When an F atom (bonded to Hf; accepting an H bond from N; F-Hf 1.95 Å) of intact adsorbed HfF4 on a-Si₃N₄ with 4.3 NH₂/nm² and 4.3 NH/nm² (θ = 0.86 nm⁻²) is calculated with r²SCAN ΔSCF on r²SCAN+rVV10 geometries (remark: not checked against measurements; one small patch, and a learned potential made the glass; the surface is metastable, as it has a lower form), the F 1s core-electron binding energy shift (ΔCEBE) relative to F bound to Hf in an isolated HfF₄ molecule is -3.56 eV, the initial-state component of the F 1s binding energy shift with respect to F bound to Hf in gaseous HfF₄ is -2.16 eV and the final-state contribution to the F 1s core-level shift relative to F bonded to Hf in gas-phase HfF₄ is -1.40 eV.
When Ni migration by the vacancy mechanism in WC (space group P-6m2) (on C's site, paired with a vacancy of C) is calculated with PBEsol on r²SCAN geometries (remark: not checked against measurements), the solute–vacancy binding energy (positive = attractive) is 0.22 eV.
When the reaction P-O + HCl → P-Cl + H-O of one molecule with one P-O bond in phosphosilicate glass with one P to eight Si (modelled as Si32P4O74) (at one 1.56 Å bond picked as typical, with the attacked P bonded to 4 O, and the leaving O to 1 P and 1 Si at an angle of 144° to the bond, at the transition state) is calculated with r²SCAN+rVV10 (remark: the glass is a bond-switching model; other bonds change too; the highest of 2 saddles; a higher saddle may lie on the way), the partial charge of the attacked phosphorus from Bader analysis is 3.58 e, the q_Bader(leaving O) is -1.59 e, the QTAIM charge of the molecule's Cl atom is -0.58 e and the Bader charge q(H) of the transferred atom is 0.69 e.
We ran B3LYP-D4/C-PCM with no outer waters on the [MoOF₅]⁻ anion in water (octahedral, spin multiplicity 1) and found that its shortest molybdenum–fluorine bond length is 1.888 Å, its longest Mo–F bond is 1.995 Å and its Mo–oxo bond length is 1.682 Å.
When La₃ZrSb₅ (space group P6₃/mcm) (r2SCAN-relaxed structure) is calculated with r²SCAN + Boltzmann transport with a constant relaxation time (remark: this method missed its lab check on Hall coefficients for a constant mean free path; without dispersion, so weakly bound layers or chains may lie too far apart; may not be converged; so anisotropic that a polycrystal's value can lie far from the mean), the ordinary RH at 295 K (H ∥ a, low-field limit, negative if electron-like) is 9.33 ×10⁻¹⁰ m³/C, the ordinary part of the weak-field Hall coefficient at 295 K for H//c (RH < 0 if electron-like) is -1.48 ×10⁻¹⁰ m³/C and the directional mean of the ordinary Hall coefficient for ωcτ ≪ 1 at 295 K (RH < 0 for electrons) is 5.72 ×10⁻¹⁰ m³/C.
When an O atom (bonded to 1 In and 3 Zn; 3.52 Å from the defect) at an O vacancy holding one H (charge -1; as H on metal; the missing O was bonded to 1 In and 3 Zn; nearest metals In at 1.4 Å, Zn at 1.8 Å, Zn at 2.1 Å, Zn at 2.7 Å and Zn at 3.3 Å) in amorphous InZnO_x (In/Zn = 1/3) is calculated with r2SCAN meta-GGA (remark: not checked against measurements; a learned potential made the glass; it may ionize in a larger cell; metals trap two of the electrons, and in HSE06 such forms are almost never as stable as charge +1; without the cell's charged background, about 0.2 eV higher per unit of positive charge; with the core hole its sign may differ), the ΔEB(O 1s, initial state) with respect to the pristine-film O average is -0.23 eV and the initial-state ΔBE(O 1s) vs. the same atom without the defect is -0.14 eV.
When an O atom (bonded to 1 In, 1 Ga and 1 Zn; 3.18 Å from the defect) at an O vacancy (charge 0; the missing O was bonded to 3 In and 1 Ga; nearest metals In at 1.5 Å, In at 2.1 Å, In at 2.4 Å, Ga at 2.8 Å and In at 3.7 Å) in InGaZnO₄ quenched into the amorphous state at 270 K ps⁻¹ is calculated with LAK on r²SCAN geometries (remark: such values missed their lab check; a learned potential made the glass), the oxygen-17 quadrupolar coupling C_Q is 4.11 MHz.
When OH-terminated m-HfO₂(001) (7.6 bridging OH nm⁻²) is calculated with r²SCAN ΔSCF on r²SCAN+rVV10 geometries (remark: its lab check passed, but had no case like this), the EB(O 1s) (interior site ~5 Å deep, E_vac = 0, calibrated to one experimental line) is 535.30 eV.
We ran transition-state theory on r²SCAN+rVV10 on the reaction Hf(NMe2)4 → C8H23HfN4* + H* (by C-H scission; Hf(NMe2)4 = tetrakis(dimethylamido)hafnium) at a full inhibitor layer of butylphosphonic acid (bound by BuPO3H2 → PC4H10O3* + ½ H2; 5.4 per nm²) on clean copper (111) surface (1.48 nm² periodic slab, gas held at 10 Pa) (remark: not checked against measurements; a surface atom is drawn up, over an unknown barrier; from a constrained structure, not a true saddle; with estimated vibrations) and found that its log10 of the frequency factor for reaction of the adsorbed molecule in s⁻¹ at 250 °C is 9.9 and its log k (base 10, k in s⁻¹) for the surface reaction from the adsorbed state at 250 °C is -27.7.
We ran r2SCAN meta-GGA on a Sb-for-Al substitution in corundum (aluminium oxide) (charge +2, atom: Al with 6 O at 1.80 to 2.10 Å, 2.8 Å from the defect) and found that its ground-state Bader charge of Al is 2.50 e and its Bader charge difference Δq of Al (defective minus pristine crystal) is -0.01 e.
We ran HSE06 ΔSCF on an As atom (bonded to 2 Ga at 2.49 Å and 2 In at 2.62 Å; 9.1 Å into the In0.5Ga0.5As from the interface) in a stack of Al₂O₃/In₀.₅Ga₀.₅As(110) stack (remark: atoms' shifts narrowly missed their lab check; one small model of the interface; the alloy is an ordered stand-in) and found that its As 3d BE shift (reference: mean peak position inside the In₀.₅Ga₀.₅As) is 0.01 eV.
We ran TASK on r²SCAN geometries on 7.6×10²⁰ cm⁻³ P-doped SiC (polytype 3C, F-43m, C-site dopant fraction 1.56%) (periodically doped with neutral impurities, r2SCAN cell parameters from before doping, excluding SOC) (remark: not checked against measurements) and found that its εF − εc for rigid undoped-host bands at matched electron concentration is 0.450 eV and its electronic density of states at EF from the undoped band structure, rigidly filled with the same number of conduction electrons is 2.7e+21 per eV per cm³.
We ran r²SCAN-D4//ωB97X-D3(BJ) on gaseous FCN (name: cyanogen fluoride) (remark: not checked against measurements) and found that its anion vertical detachment energy is 2.58 eV.
We ran r²SCAN+rVV10//rev-vdW-DF2 on IrF* → Ir* + F* on O-precovered Ir(111) (7.8 O/nm²) (surface cell area 1.03 nm²) (remark: the same calculation in rev-vdW-DF2 missed its lab check on clean surfaces' barriers; the barrier may be too high, as the path starts above the reactants' lowest state) and found that its transition-state energy relative to the adsorbed reactant is 1.01 eV, its reverse activation energy relative to the separately adsorbed products is 0.74 eV and its transition-state destabilisation relative to the clean surface, both energies referenced to the gas (positive = less stable) is 0.66 eV.
When an O atom (bonded to 3 In and 1 Ga; 3.50 Å from the defect) at an O vacancy (charge +2; the missing O was bonded to 3 In; nearest metals In at 2.3 Å, In at 2.4 Å, In at 2.5 Å, In at 2.8 Å and Ga at 3.7 Å) in amorphous InGaO_x (In/Ga = 3/1) is calculated with r2SCAN meta-GGA (remark: not checked against measurements; a learned potential made the glass; without the cell's charged background, about 0.2 eV higher per unit of positive charge; with the core hole its sign may differ), the ΔEB(O 1s, initial state) with respect to the pristine-film O average is 0.40 eV and the initial-state ΔBE(O 1s) vs. the same atom without the defect is 0.15 eV.
We ran transition-state theory on ωB97M-V//r²SCAN+rVV10 on the reaction Ru(CO)3(tmm·H)* + H2 → RuH(CO)3(tmm·H)* + H* (with that H on an atom that held the fragment, and then RuC7H8O3 leaves to the gas) on O-bound Ru(CO)₃(TMM·H) complex from the reaction of Ru(TMM)(CO)₃ (TMM = trimethylenemethane) with surface O-H on amorphous TiO₂ having 4.1 OH per nm² (1.46 nm² periodic slab, gas held at 10 Pa) (remark: not checked against measurements; a lower path may exist; one patch of a glass that a learned potential made) and found that its Arrhenius activation energy referenced to the adsorbed state at 250 °C is 1.16 eV, its log k (base 10, k in s⁻¹) for the surface reaction from the adsorbed state at 250 °C is 0.9, its log10 of the back-reaction rate constant in s⁻¹ at 250 °C is -0.7 and its log10 of the reactive sticking coefficient at 250 °C is -12.7.